Calculated properties

Si4O5N2/Si(001) stack, O atom (bonded to 1 B at 1.37 Å and 1 Si at 1.66 Å with an angle of 144°; bonded to the added B; 5.4 Å into the amorphous Si4O5N2 from the interface) at a Si dangling bond (backed by two N and one O) with B in place of the Si (charge 0; 4.0 Å into the amorphous Si4O5N2 from the interface) in a stack / r2SCAN ΔSCF on HSE06 geometries (remark: atoms' shifts narrowly missed their lab check; one small model of the interface) / core-level O 1s binding-energy shift (relative to the same atom without the defect): 0.11 eV
amorphous indium-gallium oxide (1:5 In:Ga), O atom (neighbours Ga at 1.83 Å (which has 4 O), Ga at 1.97 Å (5 O), In at 2.07 Å (4 O); 2.43 Å from the defect) at an O vacancy holding one H (charge +1; as H on metal; the missing O was bonded to 1 In and 2 Ga; nearest metals Ga at 1.7 Å, In at 2.2 Å, Ga at 2.8 Å, Ga at 3.0 Å and Ga at 3.3 Å) / HSE06 ΔSCF on r2SCAN geometries (remark: not checked against measurements; a learned potential made the glass; includes a lasting rearrangement of the glass; without the cell's charged background, about 0.2 eV higher per unit of positive charge) / core-level O 1s binding-energy shift (relative to its element's mean in the defect-free film): 0.47 eV